* In2GaAlS6 [R3, no. 146], R3 ordering, 50% unlike pairs: PET-OMat-S (machine-learned potential) relative energy vs. the R3 ordering with 75% heteroatomic pairs 1.869 meV atom⁻¹
* Ga2ScAlO6 [R3], R3 order with 12% unlike pairs: PBEsol relative energy vs. the R3 ordering with 75% heteroatomic pairs 3.208 meV atom⁻¹